Within LC-ωPBE-D3(BJ)/SMD//B3LYP-D4, the formation of Al(OH)2(NH2)(H2O) and AlF3(H2O) from HF and Al(OH)2(NHAlF2(H2O))(H2O) in aqueous solution (1 M undissociated species in pure water, implicit solvent only) (remark: checked against only a few measurements; the continuum hydrates HF too weakly) is found to have a reaction free energy at 25 °C of -78.2 kJ mol⁻¹.

the reaction SiF3(CH2SiH3) + H3PO4 → SiH3(CH3) + SiF3(OP(O)(OH)2) in water (1 M undissociated species in pure water, implicit solvent only) was studied in r²SCAN-D4/SMD//B3LYP-D4 (remark: checked against only a few measurements), where its reaction free energy at 25 °C equals -61.7 kJ mol⁻¹.

the aq. reaction producing SiH2F(ONH2) + SiH4 from SiH2F(SiH3) + NH2OH (1 M undissociated species in pure water, implicit solvent only) was studied in LC-ωPBE-D3(BJ)/SMD//B3LYP-D4 (remark: checked against only a few measurements), where its reaction free energy at 25 °C equals -91.5 kJ mol⁻¹.

the aq. reaction producing CH3COOH + Si(OH)(CH3)3 from CH3C(O)OOH + SiH(CH3)3 (1 M undissociated species in pure water, implicit solvent only) was studied in DLPNO-CCSD(T)/CBS//B3LYP-D4 plus ωB97M-V/SMD solvation (remark: checked against only a few measurements), where its reaction free energy at 25 °C equals -447.2 kJ mol⁻¹.

the aqueous reaction HF + [SiF3(OAl(OH)3)]⁻ → SiF4 + [Al(OH)4]⁻ (1 M undissociated species in pure water, implicit solvent only) was studied in PBE0-D3(BJ)/SMD//B3LYP-D4 (remark: checked against only a few measurements; the continuum hydrates HF too weakly; continuum solvation is poor at so high a charge), where its reaction free energy at 25 °C equals 31.1 kJ mol⁻¹.

Within PBE0-D3(BJ)/SMD//B3LYP-D4, the aqueous reaction H2O + GeF2(OH)(OSiH3) → SiH3(OH) + GeF2(OH)2 (undissociated molecules at 1 mol/L in pure water, no explicit solvent) (remark: checked against only a few measurements) is found to have a reaction free energy at 25 °C of -6.8 kJ mol⁻¹.

the aqueous reaction H3PO4 + [Si(O)(OSiH3)3]⁻ → [Si(O)(OSiH3)2(OP(O)(OH)2)]⁻ + SiH3(OH) (1 M undissociated species in pure water, implicit solvent only) was studied in ωB97M-V/SMD//B3LYP-D4 (remark: checked against only a few measurements), where its reaction free energy at 25 °C equals -66.1 kJ mol⁻¹ and its electronic energy of reaction equals -74.2 kJ mol⁻¹.

the process H2O + Si(OH)3(Si(GeH3)2(SiH3)) → Si(OH)4 + SiH(GeH3)2(SiH3) in the aqueous phase (1 M undissociated species in pure water, implicit solvent only) was studied in ωB97M-V/C-PCM//B3LYP-D4 (remark: checked against only a few measurements), where its reaction free energy at 25 °C equals -118.8 kJ mol⁻¹.

the aq. reaction producing SiF2(OH)2 + GeH4 from H2O + SiF2(OH)(GeH3) (1 M undissociated species in pure water, implicit solvent only) was studied in ωB97M-V/C-PCM//B3LYP-D4 (remark: checked against only a few measurements), where its reaction free energy at 25 °C equals -114.9 kJ mol⁻¹.

the aqueous reaction HBr + Se(GeH3)(GeH2OH) → SeH(GeH3) + GeH2Br(OH) (undissociated molecules at 1 mol/L in pure water, no explicit solvent) was studied in PBE0-D3(BJ)/SMD//B3LYP-D4 (remark: checked against only a few measurements), where its reaction free energy at 25 °C equals -27.8 kJ mol⁻¹.